transition state of the gas-phase reaction HfCpCl3 + cyclo[NHSiH2NHSiH2] → Hf(NHSiH2NHSiH2(cyclo[CHCHCHCHCH]))Cl3, singlet path; second reactant: a molecular model of a silazane ring of two Si; surface modeled: silicon nitride | ωB97X-D3(BJ) (remark: another of the model's groups binds in the highest saddle, which may lie too low) | magnitude of the imaginary vibrational frequency: 90 1/cm | additional inter-reactant Hf–Si bond distance: 2.92 Å | MBO(Hf–Si) for the additional bond between reactants 1 and 2: 0.25 | additional inter-reactant Hf–H bond distance: 2.17 Å | MBO(Hf–H) for the additional bond between reactants 1 and 2: 0.24 | additional inter-reactant C–Si bond distance: 2.50 Å
monoclinic zirconium(IV) oxide in P21/c, vacant oxygen site (Va_O), O site in a shell of 3 Zr, mean radius 2.09 Å, charge states +1 and 0 with net moments of 1 μB and 0 μB respectively, the 0 state being metastable | DD-r²SCAN (remark: the host also self-traps holes; such values missed their lab check) | E_em^vert (h⁺ capture, initial q = 0): 3.61 eV | vertical valence-band-to-defect transition energy, initial charge +1: 5.44 eV
mono-Cl-terminated Si(100)-(2×1) (one Cl bonded to each dimer atom), etch step (*Ge)2(*GeCl)SiCl + HCl(g) → (*Ge)2SiCl2 + *GeHCl (HCl breaking the Si-Ge dimer bond; Ge in place of three of the site's Si neighbours), surface area of 1.18 nm² per cell | r²SCAN+rVV10 (remark: not checked against measurements) | E_ads before reaction (negative = bound): -0.18 eV | E(product) − E(separated reactants): 0.05 eV
low-density a-InGaZnO4 model with ρ = 5.53 g·cm⁻³, In atom (bonded to 5 O; 3.97 Å from the defect) at an O vacancy (charge +2; the missing O was bonded to 2 In and 1 Ga; nearest metals In at 2.1 Å, In at 2.5 Å, Ga at 2.6 Å, Ga at 3.2 Å and Zn at 3.6 Å) | LAK on r²SCAN geometries (remark: such values missed their lab check, which had only other elements; a learned potential made the glass; includes a lasting rearrangement of the glass; the sign means little, as η is near 1) | quadrupole coupling constant C_Q of ¹¹⁵In: 244 MHz